Formula & Symmetry & Functional & V/N [Å^3/atom] \\
\hline
HfNi15Sb4 & P4/mmm & r2SCAN & 13 \\